Simulation summary

At the ωB97M-V//ωB97X-D3(BJ) level, the gas-phase dissociation AlH2(hmds)⁻ → AlH2⁻ + hmds (hmds: bis(trimethylsilyl)amido) (remark: not checked against measurements) shows a dissociation energy D_0 of 3.95 eV.